Simulation summary

## Ta$_{2}$CSb$_{2}$ [#166]
HSE results
bandgap calculated with spin–orbit coupling (SOC): 0.00 eV

## La6AsP2Te3 [C2/m]
r2SCAN+rVV10 results
bandgap calculated with spin–orbit coupling (SOC): 0.00 eV

## Sr$_{2}$Pt$_{4}$CuAl$_{3}$ [#115]
r²SCAN results
bandgap calculated with spin–orbit coupling (SOC): 0.00 eV

## NbPtTe5 [Cmcm]
r2SCAN+rVV10 results
bandgap calculated with spin–orbit coupling (SOC): 0.00 eV

## Ba$_{4}$Pt$_{9}$In$_{13}$ [#187]
r²SCAN results
bandgap calculated with spin–orbit coupling (SOC): 0.00 eV

## Hf3Te4 [C2/m]
HSE results
bandgap calculated with spin–orbit coupling (SOC): 0.00 eV

## Nb$_{3}$WS$_{6}$ [#182]
r²SCAN results
bandgap calculated with spin–orbit coupling (SOC): 0.00 eV

## La$_{5}$YBi$_{6}$ [#12]
HSE results
bandgap calculated with spin–orbit coupling (SOC): 0.00 eV